When GeZrO3 (space group R3m, No. 160) is calculated with DFT-LDA, the volume is 13.6 Å³/atom.
We ran GGA-PBEsol on PbZn2O3 (space group Immm) (remark: without LO-TO splitting) and found that its highest zone-center phonon frequency is 531 cm-1.
We ran HSE on MgPd4O8 (space group R-3m, No. 166) (+2.4% shear strain between [11-20] and [1-100]) (remark: doubtful) and found that its theoretical band gap is 1.10 eV.
When Ba2CoZnO2S2 (space group P3m1, No. 156) (+3.6% biaxial strain in the (0001) plane) is calculated with PBEsol+DMFT, the largest lasting moment of a d shell in the paramagnet is 2.837 μB and the largest instantaneous moment of a d shell is 2.870 μB.
We ran GGA-PBEsol on MgAuSb (space group F-43m, No. 216) (+1% biaxial strain in the (001) plane) (remark: without LO-TO splitting) and found that its highest zone-center phonon frequency is 203 cm-1.
We ran HSE on Lu2CS (space group R-3m, No. 166) (remark: doubtful) and found that its theoretical band gap is 0.32 eV.
We ran HSE on Ta2O5 (space group C2/m) (+1.5% shear strain between [001] and [010]) and found that its onset of strong absorption (10 per μm) is 5.219 eV, its reflectance at 589 nm is 8.610 %, its refractive index at 589 nm is 1.831, its extinction coefficient at 589 nm is 0.000, its refractive index at 193 nm is 2.080 and its extinction coefficient at 193 nm is 0.581. Experiment gives unstrained Ta2O5 (phase not stated) a refractive index of 2.28 (at 400 nm).
When Ca2MgTl4Al2 (space group P-1, No. 2) is calculated with GGA-PBEsol, the density of states within about 0.4 eV of the Fermi level is 0.423 states/eV per atom.
When Sr2Ag2MgO2Se2 (space group I4/mmm, No. 139) is calculated with r²SCAN, the elastic Debye temperature is 332.7 K.
When scheelite-type YVO4 (-1.5% uniaxial strain along [001]) is calculated with HSE, the theoretical smallest direct gap is 4.476 eV, the hole mass (harmonic mean over directions) is 2.336 m_e, the energy relative to the unstrained cell is 1.517 meV/atom and the uniaxial stress, positive in tension is -2.594 GPa. Measurements on unstrained YVO4 (I41/amd) find a band gap of 3.8 eV.
We ran MEAM (force field) on PtCu3 (space group Pmm2, No. 25) (-2% uniaxial strain along [010]) (remark: doubtful: it relaxed to a cell whose proportions differ from the given one's by over 8%) and found that its volume is 12.7 Å³/atom.
We ran GGA-PBEsol on BaYSe2H (space group P4/mmm) (on the lattice of BaYSe2F) and found that its bulk modulus is 47 GPa.
When TiTaO4 (space group Cmc21, No. 36) is calculated with optPBE-vdW, the net magnetic moment is 0.17 μB/atom.
When InTlF6 (space group R-3, No. 148) is calculated with GGA-PBEsol, the mean electron effective mass is 0.52 m_e.
When Cs2CdGeTe4 (space group I-42m) is calculated with MACE-MPA-0 (machine-learned potential) (remark: without LO-TO splitting), the highest zone-center phonon frequency is 203 cm-1.
When Ta3C4 (space group Immm, No. 71) (on the lattice of Ta3B4) is calculated with BEEF-vdW (remark: doubtful: a control may not isolate what it is meant to, or may not be quite as described), the density of states within about 0.2 eV of the Fermi level is 0.410 states/eV per atom.